Calculated properties

Formula, Space group, System, Method, Work function [eV]
K6PdGe2, R-3m, (10-11) surface, r²SCAN, 1.83
V2B3, Cmcm, (131) surface, r²SCAN, 4.68